Calculated properties

At the r2SCAN level, tetragonal LaInO (P4/nmm, #129) shows a DOS within ~0.4 eV of E$_{F}$ of 0.408 states/eV per atom. According to vdW-DF-cx, tetragonal ZrGa$_{2}$Al$_{3}$ (P$\bar{4}$m2, #115) has a DOS within ~0.4 eV of E$_{F}$ of 0.404 states/eV per atom. According to LDA (VWN), NbWMo2Si8 (P4/mmm) has a DOS within ~0.4 eV of E$_{F}$ of 0.203 states/eV per atom. At the r²SCAN+SOC level, Hf8Rh2AgAu (I4/mmm) (-1% biaxial strain in the (110) plane) shows a DOS within ~0.4 eV of E$_{F}$ of 0.570 states/eV per atom. According to PBEsol, rhombohedral Hf$_{2}$FeZn$_{3}$ (R$\bar{3}$m, #166) has a DOS within ~0.4 eV of E$_{F}$ of 0.882 states/eV per atom, a G$_{VRH}$ of 74.48 GPa, a VRH Young's modulus of 188.1 GPa, an elastic stiffness constant C$_{11}$ of 218.8 GPa, an elastic stiffness constant C$_{12}$ of 95.60 GPa and an elastic stiffness constant C$_{13}$ of 81.36 GPa. At the SOGGA11 level, monoclinic Al$_{6}$AsPS$_{4}$ (C2/m, #12) shows a DOS within ~0.4 eV of E$_{F}$ of 0.273 states/eV per atom. At the SOGGA11 level, orthorhombic BaCaPd$_{4}$Zn$_{4}$ (Cmmm, #65) shows a DOS within ~0.4 eV of E$_{F}$ of 0.397 states/eV per atom and an enthalpy of mixing ΔH$_{mix}$ from the I4/mmm end members CaPd$_{2}$Zn$_{2}$ and BaPd$_{2}$Zn$_{2}$ of 8.815 meV atom⁻¹. At the r2SCAN level, VWMo2Si8 (Pmmm) shows a DOS within ~0.4 eV of E$_{F}$ of 0.242 states/eV per atom. At the r2SCAN level, HfZr3H8 (I4/mmm) shows a DOS within ~0.4 eV of E$_{F}$ of 0.211 states/eV per atom, an ω$_{max}$(Γ) of the simulation cell of 1372 1/cm and an enthalpy of mixing ΔH$_{mix}$ from the I4/mmm end members ZrH$_{2}$ and HfH$_{2}$ of -1.469 meV atom⁻¹. At the r2SCAN level, SrAg2AlGe (C2) shows a DOS within ~0.4 eV of E$_{F}$ of 0.354 states/eV per atom and an ω$_{max}$(Γ) of the simulation cell of 266.6 1/cm. According to SOGGA, PtPd2Cd (Cmmm) has a DOS within ~0.4 eV of E$_{F}$ of 0.834 states/eV per atom. At the HSE06 level, V4Ru6ZnIn (I4/mmm) shows a DOS within ~0.4 eV of E$_{F}$ of 0.568 states/eV per atom and an enthalpy of mixing ΔH$_{mix}$ from the P4/mmm end members V$_{2}$Ru$_{3}$Zn and V$_{2}$Ru$_{3}$In of 3.515 meV atom⁻¹. According to PBEsol, orthorhombic La$_{2}$CuAuZn$_{4}$SnGe (Amm2, #38) has a DOS within ~0.4 eV of E$_{F}$ of 0.403 states/eV per atom, a G$_{VRH}$ of 35.75 GPa, a VRH Young's modulus of 94.40 GPa, an ω$_{max}$(Γ) of the simulation cell of 258.1 1/cm, an enthalpy of mixing ΔH$_{mix}$ from the Amm2 end members La$_{2}$CuAuZn$_{4}$Ge$_{2}$ and La$_{2}$CuAuZn$_{4}$Sn$_{2}$ of -2.204 meV atom⁻¹ and a Poisson's ratio (Hill) of 0.320. According to r2SCAN, tetragonal SrRu$_{2}$GeAs (I4mm, #107) has a DOS within ~0.4 eV of E$_{F}$ of 0.465 states/eV per atom. According to PBEsol, monoclinic Ba$_{3}$Sr$_{5}$Pb$_{16}$ (Pm, #6) (in the unit cell of Ba$_{3}$Sr$_{5}$Sn$_{16}$) has a DOS within ~0.4 eV of E$_{F}$ of 0.485 states/eV per atom. According to PBEsol, tetragonal Yb$_{3}$LuCo$_{8}$ (P$\bar{4}$m2, #115) (remark: doubtful) has a DOS within ~0.4 eV of E$_{F}$ of 2.309 states/eV per atom, a spin polarisation near the Fermi level of -58.00 % and an enthalpy of mixing ΔH$_{mix}$ from the Fd$\bar{3}$m end members YbCo$_{2}$ and LuCo$_{2}$ of 1.489 meV atom⁻¹.